Calculated properties

In the lab, CeO2 (Fm-3m) shows a static permittivity of 26 (bulk).
Q: What does DFT (PBEsol) give for ceria (CeO₂) [Fm-3m]?
A: The static relative permittivity is 28.2.

Q: What does DFT (r2SCAN) give for CaGaAlSe₂S₂ [P2₁]?
A: The direction-averaged hole mass m_h (harmonic mean) is 1.306 m0, the highest Gamma-point phonon wavenumber of the calculated cell is 446.2 cm⁻¹ and the ΔH_mix relative to CaGaAlS₄ (Cmcm) and CaGaAlSe₄ (Cmcm) is 6.311 meV/atom.

Task: estimate the hybrid DFT (HSE06) result for C15 LaRu₂ [Fd-3m].
Answer: min. optical phonon freq. at Γ (imag. as negative) -62.96 cm⁻¹

Q: What does hybrid DFT (HSE06) give for thortveitite-type scandium pyrogermanate [C2/m]?
A: The computed band gap is 6.33 eV.

Task: estimate the r²SCAN-L result for the lanthanum cobalt antimonide La₃CoSb [Pm-3m].
Answer: density of states within about 0.2 eV of the Fermi energy 0.964 states/eV per atom

Q: What does DFT (r2SCAN) give for RbKSrCaSb2 [Pmm2]?
A: The direction-averaged optical dielectric constant is 5.435 and the directionally averaged long-wavelength refractive index is 2.331.

Q: What does LC-ωPBE give for the lithium strontium iodide Li₂SrI₄ [C2/m] (lattice parameters set to Li₂CaI₄ values)?
A: The computed band gap is 9.84 eV.

Task: estimate the DFT (r2SCAN) result for brookite titanium dioxide (+6.75% shear, axes [100] and [001]).
Answer: min. optical phonon freq. at Γ (imag. as negative) 101.7 cm⁻¹